Formula & Symmetry & Theory & Remark & Result \\
\hline
Al4P3N & P-43m, cubic & PBE & - & C44 72.07 GPa \\
Ga4Br7 & R-3m & HSE06@PBE & - & calculated bandgap 2.9 eV \\
Pb2CGe & P-4m2 & PBEsol & - & density ρ 8.391 g cm⁻³; average nearest-neighbor distance 2.453 Å; lattice constant a 4.013 Å; unit-cell edge length c 6.133 Å; average nearest-neighbor distance at the 2-coordinate Pb site 2.371 Å \\
CoPb3S4 & Cmmm, orthorhombic & SevenNet-0 (machine-learned potential) & not the ground state; without LO-TO splitting & top zone-centre optical mode 255 cm^-1 \\